Computed values

r2SCAN predicts that Heusler Co₂VGa has a shear modulus μ of 108 GPa and an elastic modulus (E) of 276 GPa. r2SCAN gives Ni₃Rh in #221 a shear modulus μ of 103 GPa and an elastic modulus (E) of 267 GPa. PBEsol predicts that SbAs₃O₆ in #19 has a shear modulus μ of 18 GPa and an elastic modulus (E) of 42 GPa. r2SCAN gives Pr₂Ti₃O₉ in #165 a shear modulus μ of 98 GPa and an elastic modulus (E) of 251 GPa. r2SCAN+U gives BaFe(SO₄)₂ in #2 a shear modulus μ of 29 GPa and an elastic modulus (E) of 71 GPa. r2SCAN gives InAlO3 in R3m a shear modulus μ of 96 GPa and an elastic modulus (E) of 249 GPa. r2SCAN+rVV10 gives NASICON NaMo₂(PO₄)₃ a shear modulus μ of 50 GPa and an elastic modulus (E) of 132 GPa. r2SCAN predicts that Mg₃HgB₆O₁₃ in #36 has a shear modulus μ of 81 GPa and an elastic modulus (E) of 211 GPa. r2SCAN predicts that Ba₈O(O₂)₇ in #129 has a shear modulus μ of 39 GPa and an elastic modulus (E) of 99 GPa. r2SCAN predicts that K2TiGeO5 in P4/nmm has a shear modulus μ of 41 GPa and an elastic modulus (E) of 105 GPa. r2SCAN predicts that CuAgAu2 in P4/mmm has a shear modulus μ of 28 GPa and an elastic modulus (E) of 79 GPa. r2SCAN predicts that Nd₄Si₂O₇Te₂S in #141 has a shear modulus μ of 50 GPa and an elastic modulus (E) of 129 GPa. r2SCAN predicts that CaBiMgTaO₆ in #4 has a shear modulus μ of 77 GPa and an elastic modulus (E) of 198 GPa. r2SCAN gives AcRhSi₃ in #12 a shear modulus μ of 58 GPa and an elastic modulus (E) of 148 GPa. r2SCAN+D4 predicts that Rh₂BiSb in #11 has a shear modulus μ of 52 GPa and an elastic modulus (E) of 138 GPa. r2SCAN gives Zr3NiSb7 in Pnma a shear modulus μ of 56 GPa and an elastic modulus (E) of 140 GPa.